{"formula": "InW₁₅B₁₆", "sg": "C2", "xc": "r²SCAN", "shear modulus [GPa]": 175, "Young's modulus [GPa]": 448}
{"formula": "NiAs-type nickel bismuthide", "sg": "P6₃/mmc", "xc": "PBEsol", "shear modulus [GPa]": 43, "Young's modulus [GPa]": 113}
{"formula": "GaAuHf", "sg": "P-6m2", "xc": "r²SCAN", "shear modulus [GPa]": 71, "Young's modulus [GPa]": 182}
{"formula": "CaMg2Bi2", "sg": "P-3m1", "xc": "r²SCAN+rVV10", "shear modulus [GPa]": 26.8, "Young's modulus [GPa]": 65.8}